Calculated properties

Within r²SCAN+rVV10, ordered RhAsSe0.75S0.25 (R3, no. 146) (remark: doubtful: it includes the strain energy of another functional's geometry) is found to have a formation energy from the elements of -0.7 eV atom⁻¹.
Within PET-OMat-S (machine-learned potential), SrLaPd2As2 (P-3m1) is found to have a formation energy from the elements of -1.1 eV atom⁻¹.
Within PET-MAD-S 1.6 (machine-learned potential), CTi2 (P-3m1, no. 164) is found to have a formation energy from the elements of -0.8 eV atom⁻¹.
Within LDA, InTlAl3Sb5 (Imm2, no. 44) (remark: doubtful: it includes the strain energy of another functional's geometry) is found to have a formation energy from the elements of 0.0 eV atom⁻¹.